Simulation summary

With DFT-HSE06, we obtain for Cd2 Hg1 S1 Se2 [P3m1] an E_f of -0.6 eV per atom.